{"compound": "Co substituting for Si at the Σ9 (221)[1-10] symmetric tilt grain boundary in fluorite CoSi2", "system": "antisite coverage of 1 atom per 1.27 nm²", "method": "PBEsol", "remark": "not checked against measurements; a lower, rearranged form isn't counted", "Rice-Wang change in the work of separation per antisite atom (negative if embrittling) (antisite atom at its most stable site on either fracture surface) [eV]": -0.11}